Calculated properties

[r2SCAN ΔSCF] amorphous phase of In-Ga-Zn-O with 2:1:3 cation stoichiometry, In atom (with a share of the trapped electrons; neighbours O at 2.15, 2.19, 2.24 and 2.24 Å; nearest metal Ga at 2.66 Å; 4.97 Å from the defect) at interstitial H (charge -1; as a hydroxyl; nearest metals Zn at 2.4 Å, Ga at 2.4 Å, In at 2.6 Å, In at 2.8 Å and Zn at 3.0 Å) (remark: not checked against measurements; a learned potential made the glass; metals trap two of the electrons, and in HSE06 such forms are almost never as stable as charge +1; without the cell's charged background, about 0.2 eV higher per unit of positive charge): In 3d core-level shift (CLS) from the mean In binding energy in the pristine film = -0.30 eV
[r2SCAN ΔSCF] amorphous phase of In-Ga-Zn-O with 3:2:1 cation stoichiometry, In atom (with a share of the trapped electrons; neighbours O at 2.08, 2.28, 2.34 and 2.40 Å; nearest metal Ga at 2.79 Å; 4.92 Å from the defect) at interstitial H (charge -1; as a hydroxyl; nearest metals Ga at 2.3 Å, Ga at 2.6 Å, Zn at 2.6 Å, Ga at 2.7 Å and In at 2.9 Å) (remark: not checked against measurements; a learned potential made the glass; it may ionize in a larger cell; metals trap two of the electrons, and in HSE06 such forms are almost never as stable as charge +1; without the cell's charged background, about 0.2 eV higher per unit of positive charge): In 3d core-level shift (CLS) from the mean In binding energy in the pristine film = -0.41 eV
[r2SCAN ΔSCF] non-crystalline In2O3, In atom (with a share of the trapped electrons; neighbours O at 2.14, 2.17, 2.24 and 2.24 Å; nearest metal In at 3.09 Å; 1.69 Å from the defect) at an O vacancy (charge 0; the missing O was bonded to 4 In; nearest metals In at 1.7 Å, In at 2.0 Å, In at 2.3 Å, In at 2.7 Å and In at 3.4 Å) (remark: not checked against measurements; a learned potential made the glass): In 3d core-level shift (CLS) from the mean In binding energy in the pristine film = -0.18 eV
[r2SCAN ΔSCF] a-In-Ga-O (cation ratio In:Ga = 1:1), In atom (neighbours O at 2.05, 2.06, 2.08, 2.22 and 2.23 Å; nearest metal In at 3.29 Å; 2.56 Å from the defect) at interstitial H (charge +1; as a hydroxyl; nearest metals Ga at 2.4 Å, In at 2.6 Å, In at 2.6 Å, In at 2.7 Å and In at 2.9 Å) (remark: not checked against measurements; a learned potential made the glass; without the cell's charged background, about 0.2 eV higher per unit of positive charge): In 3d core-level shift (CLS) from the mean In binding energy in the pristine film = 0.13 eV
[HSE06 ΔSCF on r2SCAN geometries] amorphous phase of In-Ga-Zn-O with 2:3:1 cation stoichiometry, In atom (with a share of the trapped electrons; neighbours O at 2.13, 2.20, 2.37 and 2.42 Å; nearest metal Zn at 2.82 Å; 5.24 Å from the defect) at interstitial H (charge -1; as a hydroxyl; nearest metals Ga at 2.5 Å, In at 2.7 Å, In at 2.8 Å, In at 3.0 Å and Ga at 3.0 Å) (remark: not checked against measurements; a learned potential made the glass; it may ionize in a larger cell; metals trap two of the electrons, and in HSE06 such forms are almost never as stable as charge +1; without the cell's charged background, about 0.2 eV higher per unit of positive charge): In 3d core-level shift (CLS) from the mean In binding energy in the pristine film = -0.88 eV
[LAK ΔSCF on r2SCAN geometries] amorphous phase of In-Ga-Zn-O with 1:1:4 cation stoichiometry, In atom (with a share of the trapped electrons; neighbours O at 2.08 and 2.13 Å; nearest metal Zn at 2.86 Å; 3.28 Å from the defect) at interstitial H (charge -1; as a hydroxyl; nearest metals Ga at 2.5 Å, Zn at 2.6 Å, Zn at 2.6 Å, Zn at 2.9 Å and Ga at 2.9 Å) (remark: not checked against measurements; a learned potential made the glass; it may ionize in a larger cell; metals trap two of the electrons, and in HSE06 such forms are almost never as stable as charge +1; without the cell's charged background, about 0.2 eV higher per unit of positive charge): In 3d core-level shift (CLS) from the mean In binding energy in the pristine film = -0.73 eV
[HSE06 ΔSCF on r2SCAN geometries] amorphous phase of In-Ga-Zn-O with 3:1:2 cation stoichiometry, In atom (neighbours O at 2.04, 2.08, 2.18, 2.22 and 2.28 Å; nearest metal Zn at 3.14 Å; 2.27 Å from the defect) at an O vacancy (charge +2; the missing O was bonded to 4 In; nearest metals In at 2.3 Å, In at 2.4 Å, In at 2.5 Å, In at 2.6 Å and Ga at 3.5 Å) (remark: not checked against measurements; a learned potential made the glass; without the cell's charged background, about 0.2 eV higher per unit of positive charge): In 3d core-level shift (CLS) from the mean In binding energy in the pristine film = 0.62 eV
[HSE06 ΔSCF on r2SCAN geometries] amorphous In-Ga oxide (In:Ga = 3:1), In atom (neighbours O at 2.04, 2.05, 2.14 and 2.31 Å; nearest metal Ga at 3.09 Å; 2.71 Å from the defect) at an O vacancy (charge +2; the missing O was bonded to 2 In and 1 Ga; nearest metals Ga at 2.1 Å, In at 2.5 Å, In at 2.7 Å, In at 3.1 Å and In at 3.2 Å) (remark: not checked against measurements; a learned potential made the glass; without the cell's charged background, about 0.2 eV higher per unit of positive charge): In 3d core-level shift (CLS) from the mean In binding energy in the pristine film = 0.80 eV